First-principles data

With DFT-PBEsol, we obtain for CuNiCo in I4mm a magnetic moment per atom of 0.75 μB per atom.

Calculations on ordered RbTa0.5Nb0.5O3 in P4/mmm with DFT-PBEsol (remark: without LO-TO splitting) yield a maximum zone-center phonon frequency (no LO-TO splitting) of 765 cm^-1.

With DFT-PBE, we obtain for CoFeLi2P2 in P-4m2 ((001)-plane biaxial strain: +1%, cell clamped out of plane) (remark: doubtful: the average over energy may be far from the value at the Fermi level itself, and can even change the other way) an electronic DOS in a window of about ±0.2 eV centered on the Fermi energy of 0.246 states/eV per atom.

With HSE06@PBE, we obtain for a sheet of Mo3S4Se2 a calculated band gap E_g of 2.36 eV.

With DFT-PBEsol, we obtain for barium titanate in Pm-3m (in the BaSnO3 lattice) a calculated lowest direct band-gap energy E_dir of 1.768 eV. Measurements on unstrained BaTiO3 (Pm-3m) find a band gap of 3.41 eV (thermal gap from high-temperature equilibrium conductivity (above 600 C), conductivity minimum vs PO2).

With vdW-DF2, we obtain for moncheite (platinum ditelluride) (remark: doubtful: it relaxed to a cell whose proportions differ from the given one's by over 8%) an electronic DOS in a window of about ±0.2 eV centered on the Fermi energy of 0.409 states/eV per atom, a mean Fermi velocity ⟨v_F⟩ of 4.109 10⁵ m/s, a Hill-averaged shear modulus G_H of 14.82 GPa, a polycrystalline Young's modulus (Hill) of 38.70 GPa, an elastic stiffness constant C11 of 97.72 GPa and an elastic stiffness constant C12 of 35.98 GPa.

With DFT-PBEsol, we obtain for PdPtSi in F-43m a formation enthalpy of -0.72 eV per atom.

Calculations on Sc2V2GeSi in P4mm (-2% uniaxial strain along [100]) with DFT-PBE yield a mean atomic volume of 16.9 Å³/atom.